DFT results

| Crystal | System | Method | Remark | Franck–Condon shift d_FC in charge state +3, from the geometry of charge state +2 [eV] | Huang–Rhys factor on the q = +3 potential energy surface, starting from the q = +2 structure | 1D effective phonon energy ħΩ, charge +3, +3/+2 CCD [meV] | 1D effective phonon energy ħΩ, charge +2, +3/+2 CCD [meV] | PL band width W(0 K) for hole capture by the +2 state [eV] |
|---|---|---|---|---|---|---|---|---|
| gallium(III) nitride | interstitial tantalum (Ta_i), spin magnetic moments of 0 and 1 μB in charge states +3 and +2, respectively | r2SCAN | the same atoms are lower as another defect; such values missed their lab check | 0.61 | 24 | 21 | 16 | 0.33 |